Simulation summary

Within HSE06, a neutral F vacancy (V_F) (site 1 of 6) in a sheet of CaSb2F12 (30-site supercell) (remark: doubtful) is found to have an ionization potential of 8.89 eV.

Within r²SCAN+D3(BJ)-ATM+SOC, YScSe2 in P4/mmm is found to have a near-Fermi-level density of states (DOS, window half-width ≈ 0.4 eV) of 0.601 states/eV per atom.